Computed values

We ran PBEsol on Sr3V2O8 [R-3m] (+1.5% uniaxial strain along [1-100], other dimensions held) (remark: doubtful) and found that its conduction-band effective mass is 1.99 mₑ.
When BaSCl [C2/m, No. 12] is calculated with TASK, the conduction-band effective mass is 1.32 mₑ.
When TiZrO₄ [C2/m, No. 12] (uniaxially strained by +3% along [001], zero transverse strain) is calculated with PBEsol (remark: doubtful), the conduction-band effective mass is 2.97 mₑ.
When orthorhombic zinc germanium nitride (-1% axial strain in the [001] direction) is calculated with mBJ, the conduction-band effective mass is 0.25 mₑ.
When K₃Na₂AuO₂Te [P4̄m2, No. 115] (under biaxial strain of -2% in the (001) plane) is calculated with PBEsol, the conduction-band effective mass is 1.11 mₑ.
We ran HLE17 on AgAu₃Bi₄O₈ [Imm2, No. 44] and found that its conduction-band effective mass is 0.53 mₑ.
We ran TM on CH₇N₃O₃ [P2₁/c, No. 14] and found that its conduction-band effective mass is 7.79 mₑ.
When antimony oxybromide (SbOBr) [P4/nmm, No. 129] (+4.5% biaxial (001) strain at constant perpendicular cell length) is calculated with HSE06+D3, the conduction-band effective mass is 0.35 mₑ.
We ran r2SCAN+D3(BJ) on La2SiBr2 [R-3m] and found that its conduction-band effective mass is 0.41 mₑ.
We ran r2SCAN on Cs2NaYbCl6 [Fm-3m] (+1.2% biaxial strain in the (001) plane) and found that its conduction-band effective mass is 1.26 mₑ.
We ran LDA on PbH₃Cl [Cmc2₁, No. 36] (pressurized to 1 GPa) and found that its conduction-band effective mass is 0.35 mₑ.
We ran PBEsol on Li2MgCdN2 [R3m] and found that its conduction-band effective mass is 0.11 mₑ.
We ran GLLB-SC on Ba₂GeSe₂S₂ [P2₁/m, No. 11] and found that its conduction-band effective mass is 0.70 mₑ.
When LaYAl2O6 [Pmma] (Pmma order with 67% unlike pairs) is calculated with PBEsol, the conduction-band effective mass is 0.72 mₑ.
We ran r2SCAN+D3(BJ) on hexachlorobenzene (C₆Cl₆) (under biaxial strain of +1% in the (100) plane) and found that its conduction-band effective mass is 0.81 mₑ.
We ran r2SCAN on strontium arsenide (Sr₃As₂) [Immm, No. 71] and found that its conduction-band effective mass is 0.19 mₑ.